Simulation summary

formula; symmetry; case; method; remark; result
zinc-blende gallium(III) arsenide; F-43m, no. 216; Ta(i) center, net spin 2 μB at charge +1 and 1 μB at charge 0; r2SCAN meta-GGA; "the carrier changes its orbital on the way; one charge would lose its carrier to a band; from an extrapolated curve; such barriers missed their lab check, and real ones can be far lower"; classical hole capture barrier at charge 0 from the configuration coordinate diagram 1.24 eV
Ru(C6H6)(chd) adsorbed on Ru(10-15) precovered with 5.9 NH per nm²; -; 1.69 nm² cell, chd: 1,3-cyclohexadiene; rev-vdW-DF2; "this method missed its lab check on clean surfaces; the layer rearranges into a higher form than its reference, and a lower one may exist; the search may have missed a lower arrangement of the layer"; ΔE_ads (negative for stable adsorption) -2.08 eV
gas-phase insertion reaction of GeH2 with HfF4 giving Hf(GeH2F)F3; -; -; collision-limit rate theory on ωB97M-V//ωB97X-D3(BJ); "this method missed its lab check on rates; no saddle was found, and the real rate may be far lower; may be far slower at low pressure; the bond is only partly broken in the product"; "decadic logarithm of an upper limit on the reaction rate constant in cm³ per molecule per second at 100 °C in the high-pressure limit -9.5; decadic logarithm of an upper limit on the reaction rate constant in cm³ per molecule per second at 200 °C in the high-pressure limit -9.5; decadic logarithm of an upper limit on the reaction rate constant in cm³ per molecule per second at 300 °C in the high-pressure limit -9.5; decadic logarithm of an upper limit on the reaction rate constant in cm³ per molecule per second at 400 °C in the high-pressure limit -9.5"
α-cristobalite SiO2(101) with 4.9 Q³ silanols/nm²; -; "C atom (in C9H17HfN2O3; bonded to H and 2 C; C-C 1.34 to 1.48 Å) of the adsorbed product of the step O-Hf(C5H5)(NMe2)2* + O3 → O-Hf(NMe2)2(C5H5O3)* (earlier: HfCp(NMe2)3 binds at O-H and loses NMe2 as HNMe2), coverage 0.61 per nm²"; r2SCAN ΔSCF on r2SCAN+rVV10 geometries; "not checked against measurements; the product may have lower forms"; carbon 1s core-electron binding energy shift (ΔCEBE) relative to C bonded to H, 2 C and Hf in tris(dimethylamino)cyclopentadienyl hafnium vapor 0.10 eV
AlN(10-10), with one NH2 on each top Al and one H on each top N; -; "band of the Al-N stretch of NH2 bonded to Al (mixed with the motion of the slab's own bonds; the lower in wavenumber of 2 such; 5 modes per cell) at the reacting site before the step N-H* + HfCl4 → N-HfCl3* + HCl, 0.9 nm² cell"; DFT (PBEsol); not checked against measurements; per-cell infrared absorption intensity for light polarized normal to the surface 0.0 km/mol
hydroxylated m-HfO2(001) slab with 7.6 bridge-bonded OH per nm² of surface; -; "N atom (in C4H13HfN2O; bonded to 2 C and Hf; one of 2 alike) of the adsorbed product of the step O-Hf(NMe2)3* + H2O → O-Hf(NMe2)2(OH)* + HNMe2 (earlier: Hf(NMe2)4 binds at O-H and loses NMe2 as HNMe2), coverage 0.95 per nm²"; r2SCAN on r2SCAN+rVV10 geometries; the product may have lower forms; "Bader atomic charge q(N) in the electronic ground state -1.29 e; Q_Bader of N (final state, incl. core-hole charge) -1.20 e; increase in the adsorbate's Bader electron population with the core hole (an overestimate of the charge transfer) 0.16; range (max − min) of N 1s shifts over like atoms in the initial-state approximation 0.10 eV"
amorphous In-Ga mixed oxide with a molar In-to-Ga ratio of 3:1; -; "In atom (bonded to 6 O; 3.96 Å from the defect) at an O vacancy holding one H (charge +1; as H on metal; the missing O was bonded to 3 In and 1 Ga; nearest metals In at 2.1 Å, Ga at 2.2 Å, In at 2.2 Å, In at 2.5 Å and In at 3.4 Å)"; r2SCAN meta-GGA; "not checked against measurements; a learned potential made the glass; without the cell's charged background, about 0.2 eV higher per unit of positive charge; with the core hole its sign may differ"; "initial-state In 1s core-level binding energy shift relative to the In average in the defect-free film -0.06 eV; initial-state contribution to the In 1s binding energy shift, referenced to the same atom with no defect present 0.11 eV"
gas-phase ligand-exchange reaction Rh(CH2CHCH2)(CO)2 + In(CH3)3 → Rh(CH3)(CO)2 + In(CH2CHCH2)(CH3)2; -; -; ωB97M-V//ωB97X-D3(BJ); -; "Eckart κ(T) for the highest transition state at T = 100 °C 1; Eckart κ(T) for the highest transition state at T = 200 °C 1; Eckart κ(T) for the highest transition state at T = 300 °C 1; Eckart κ(T) for the highest transition state at T = 400 °C 1"
amorphous WO3; -; one H2 molecule, at one cell's bottleneck, centred 3.17 Å from the nearest atom of the undisturbed glass, closest contact H to O 3.09 Å, at the transition state; r2SCAN+rVV10; "a learned potential made the glass; its cells are open ones, with large voids; a lower path may be missing; the top is approximate, as no saddle converged"; "sum of the net Bader charges of the molecule's atoms 0.01 e; length of the intramolecular bond (r_intra) 0.744 Å; greatest distance moved by any atom of the glass 0.06 Å; strain energy stored in the glass 0.00 eV"
a-InGaZnO4 with 6.9 surface OH sites per nm²; -; "band of the rock of CH3 bonded to C (mixed with the C-C stretch of CH3 bonded to C; the highest in wavenumber of 3 such; one mode per cell) at the reacting site before the step O-H* + O-SiH2(NHtBu)* → (O)2SiH2* + tBuNH2 (earlier: SiH2(NHtBu)2 binds at O-H and loses NHtBu as tBuNH2), 1.2 nm² cell"; DFT (PBEsol); "such values missed their lab check in r2SCAN+rVV10; one small patch, and a learned potential made the glass"; harmonic vibrational frequency 1181 cm^-1
gas-phase ligand-exchange reaction WHCl4 + SiH4 → WH2Cl3 + SiH3Cl; -; -; transition-state theory with Eckart tunneling on PBE0-D3(BJ)//ωB97X-D3(BJ) (ωB97X-V for some structures); "not checked against measurements; strong spin-orbit coupling is left out"; "log₁₀ of the second-order rate constant (cm³ molecule⁻¹ s⁻¹) in the infinite-pressure limit at 100 °C -19.2; log₁₀ of the second-order rate constant (cm³ molecule⁻¹ s⁻¹) in the infinite-pressure limit at 200 °C -18.0; log₁₀ of the second-order rate constant (cm³ molecule⁻¹ s⁻¹) in the infinite-pressure limit at 300 °C -17.2; log₁₀ of the second-order rate constant (cm³ molecule⁻¹ s⁻¹) in the infinite-pressure limit at 400 °C -16.6"
HZO (HfZrO4); Pc, no. 7; F(O)-La(Zr) associate, polar orthorhombic phase, Hf and Zr in alternate (001) planes, charge +1, spin 1/2, on the O site with 2 Hf and 1 Zr at a mean 2.11 Å, about C1 symmetry, nucleus: Zr with 7 O at 2.02 to 2.29 Å, 2.12 Å from the atom with the most spin; HSE06 hybrid DFT; "a lower, rearranged state exists; the isotropic part is numerically unsure by about 3 MHz; the isotropic part lacks core polarization"; "⁹¹Zr hyperfine interaction tensor eigenvalue closest to zero 14.1 MHz; intermediate-magnitude principal value of the ⁹¹Zr hyperfine tensor 16.0 MHz; ⁹¹Zr hyperfine interaction tensor eigenvalue of greatest magnitude 17.1 MHz"
SiH3SiH2 adsorbed on Mo(110) precovered with 2.3 (Cp) per nm²; -; 1.75 nm² cell; r2SCAN+rVV10//rev-vdW-DF2; "the same calculation in rev-vdW-DF2 missed its lab check on clean surfaces; an adsorbate has partly split; an adsorbed state may be short-lived; the clean surface's cell may differ in width"; change in adsorption energy relative to the clean surface (positive = weaker binding) -1.58 eV
substitutional Hf at the Mo site 4.6 Å below the Mo/Si-terminated (110) surface of tetragonal MoSi2; -; -; RPBE on rescaled rev-vdW-DF2 geometries; the same calculation in rev-vdW-DF2 missed its lab check on pure metals; ΔE_sub (Hf from Hf(s), Mo to Mo(s)) 1.06 eV
(10-10) face of beta-Si3N4 carrying 4.5 NH2 sites and 4.5 NH sites per nm²; -; band of the symmetric N-H stretch of hydrogen-bonded NH2 bonded to Si (one mode per cell) at the reacting site after the step N-H* + HfCl4 → N-HfCl3* + HCl, 1.3 nm² cell; rev-vdW-DF2; "not checked against measurements; the product may have lower forms"; per-cell infrared absorption intensity for light polarized normal to the surface 1.6 km/mol
sinoite (disilicon dinitride oxide); -; Al(Si)-H(i) associate, in its lowest form at each charge; HSE06 hybrid DFT; not checked against measurements; "(+1/0) CTL above the VBM 0.03 eV; pressure coefficient of the (+1/0) transition level relative to the valence band maximum 11 meV/GPa; ∂(E_CBM − ε(+1/0))/∂P 46 meV/GPa"
Zn2SnO4 (P4122) with Sb on 3.12% of the Zn sites (7.7×10²⁰ cm⁻³); -; periodic array of neutral dopants, site beside 4 O, at the undoped r2SCAN lattice, site symmetry 2, no spin-orbit coupling; TASK on r2SCAN geometries; not checked against measurements; "mean energy of the Sb p level in the conduction band relative to the VBM 5.34 eV; bottom of the Sb p level in the conduction band (above the valence band edge) 4.87 eV; E_top of the Sb p conduction-band level, E − E_VBM 5.76 eV; occupancy of the Sb-derived p level in the CB 0.0 %; share on Sb of the Sb p level in the conduction band 31 %"
gas-phase protolysis MoCp2Cl2 + HCl → MoCpCl3 + CpH; -; -; PBE0-D3(BJ)//ωB97X-D3(BJ); "the same calculation in ωB97M-V missed its lab check on activation energies; spin-contaminated; part of the path wasn't followed, so the barrier may be higher"; activation enthalpy at 298 K relative to the separated reactants on the singlet surface 113.7 kJ/mol
monoclinic zirconium dioxide; -; Y(Zr) center, charge 0, spin 1/2, about C1 symmetry, nucleus: Y with 7 O at 2.17 to 2.37 Å, part of the defect, 2.37 Å from the atom with the most spin; DD-PBE0 on HSE06 geometries; "a lower, rearranged state exists; the isotropic part lacks core polarization"; "isotropic HFCC of ⁸⁹Y 3.16 MHz; ⁸⁹Y uniaxial hyperfine constant (A∥ − a_iso)/2 0.11 MHz"
amorphous multicomponent oxide with In, Ga and Zn cations in a mole ratio of 1:3:6; -; "H atom (of a hydroxyl; nearest O at 1.022 and 1.51 Å; its O has Ga at 1.87 Å (which has 5 O), Zn at 2.05 Å (4 O)) at interstitial H (charge +1; as a hydroxyl; nearest metals Ga at 2.4 Å, Ga at 2.5 Å, Zn at 2.6 Å, Zn at 2.7 Å and Ga at 2.9 Å)"; HSE06 on r2SCAN geometries; "such values missed their lab check, which had only other elements; a learned potential made the glass"; "²H NMR quadrupolar coupling parameter C_Q 0.146 MHz; asymmetry parameter of the nuclear quadrupole interaction 0.10"
reaction Ni(CH2CHCH2)(Cp)* → Ni(CH2CHCH2)* + (Cp)* on Si-terminated NiSi2(111) precovered with 15.6 Ni per nm²; -; 1.15 nm² cell; RPBE//rev-vdW-DF2; "close to its periodic image, so may depend on the cell's size; the top lies below the separated reactants or products"; "forward barrier Ea,fwd, referenced to the adsorbed reactant -0.04 eV; apparent activation energy relative to the gas-phase reactant -0.38 eV"
dissociation of adsorbed Ni(PF3) into adsorbed Ni and adsorbed PF3 on the Al-terminated NiAl(100) surface; -; -; harmonic transition-state theory on rev-vdW-DF2; "this method missed its lab check on barriers; only an estimate, as no saddle converged"; "log10 of the forward rate coefficient in s⁻¹ at 200 °C 1.1; log10 of the forward rate coefficient in s⁻¹ at 300 °C 3.2; log10 of the forward rate coefficient in s⁻¹ at 400 °C 4.6; log10 of the site-normalized backward rate constant in s⁻¹ at unit coverages, 300 °C -2.3"
substitutional Hf on the Ta site 0.6 Å below the N-terminated ε-TaN(10-11) surface; -; -; rev-vdW-DF2; this method missed its lab check on pure metals; "ΔE_sub (Hf from Hf(s), Ta to Ta(s)) -1.39 eV; segregation energy relative to the equivalent site 3.7 Å below the surface (negative if this site is favored) -0.14 eV"
Sr,Ta-codoped polar orthorhombic HfO2 (Pca2₁) with 6.25% Sr and 12.5% Ta on the cation sites; -; stress-free, one quasi-random Hf26Ta4Sr2O64 cell, single domain, axis 1 the long one and 3 along the polarization as counted from fluorite; DFT (PBEsol); not checked against measurements; "piezoelectric charge coefficient (d33) -0.8 pm/V; piezoelectric charge coefficient (d31) -4.7 pm/V; piezoelectric charge coefficient (d32) -2.3 pm/V; piezoelectric charge coefficient (d15) -2.2 pm/V; piezoelectric charge coefficient (d24) 10.5 pm/V; effective d33,f of a film clamped by its substrate, along c -2.88 pm/V"
MoF6 on clean Cu(100); -; coverage 0.99 per nm², intact; r2SCAN+rVV10; -; "shortest adsorbate–surface F–Cu distance 2.02 Å; largest Δd(Mo-F) on adsorption 0.227 Å"
alpha-aluminum oxide; R-3c, no. 167; Be(Al) center, charge +2, C3 symmetry, local vibrational mode: the only one, 2-fold degenerate; PBEsol at r2SCAN's lattice; "its lab check passed, but had no case like this; the ground state's spin is unsure; may lie within the host's longitudinal optical band"; harmonic frequency 900 cm^-1
zinc-blende GaP; F-43m; Ag migration by the interstitial mechanism, path: the lowest for long-range travel, charge +1; HSE06 hybrid DFT; "a rival form or path lies close; not checked against measurements"; "lowest principal value of the migration dipole tensor, P_saddle − ⟨P_ground⟩ with the ground state averaged over its orientations (positive when it dilates the lattice) -1.7 eV; middle principal value of the elastic dipole difference between the transition state and the orientational average of the ground state, positive for expansion 3.4 eV; maximum eigenvalue of the elastic dipole difference P_saddle − ⟨Pgs⟩, with ⟨ ⟩ the average over orientations (positive = expansive) 3.4 eV"
intermediate in the aqueous cleavage of the Ge-Ge bond of Ge(GeH3)3-GeH3 (a cluster model of germanium) by water (helped by NH3); -; "3 further explicit waters, etchant at 1 mol/L, direct path with no adduct; at this point: with the bond broken and a new group on the center"; B3LYP-D4/C-PCM; -; "Ge–Ge distance to the leaving group 4.175 Å; Ge-O bond length (entering group) 1.862 Å; angle θ between the newly formed bond and the bond to the leaving group (LG) 51 deg"
gaseous ZnH(OMe); -; name: hydrido(methoxo)zinc; binary-encounter-Bethe (BEB) theory on Hartree-Fock orbitals with an ωB97M-V threshold; this method missed its lab check; maximum total electron ionization cross section σ_max 7.69 Å²
Si DB with Si_2O backbonding near the HfO2/Si(001) interface; -; 0.4 Å into the Si from interface 1, the upper (001) face of Si against HfO2, total charge 0, reaction: Si-H + H2O → Si-OH + H2; r2SCAN + harmonic transition-state theory; "one path at one site in one model; more than one step, with one saddle converged; the reactants have a lower arrangement; the start differs between HSE06 and r2SCAN; only H's modes are counted, with one too many at the saddle; no tunnelling; not checked against measurements"; "factor by which the forward reaction is faster with hydrogen than with deuterium at 125 °C 3.6; factor by which the forward reaction is faster with hydrogen than with deuterium at 400 °C 2.0"
the reaction Ir(hfac)(CO)2* → Ir(CO)2* + hfac* on Ir(111) precovered with 11.2 Al per nm²; -; 1.61 nm² cell, hfac: hexafluoroacetylacetonate; harmonic transition-state theory on optB88-vdW//rev-vdW-DF2; "the same calculation in rev-vdW-DF2 missed its lab check on clean surfaces' barriers; the surface itself rearranges; the search may have missed a lower arrangement of the layer; the saddle is mainly another motion than the bond's breaking; may be too fast, as any rise to the separated fragments isn't counted; further bonds break past the saddle"; log10 of the reactive sticking coefficient at 300 °C 0.0
the reaction SiH3CH3* → SiH2CH3* + H* on Si-terminated CoSi2(111) precovered with 5.4 CH3 per nm²; -; 1.12 nm² cell; RPBE//rev-vdW-DF2; "not checked against measurements; the surface itself rearranges"; reaction energy for separately adsorbed reactants and products -0.75 eV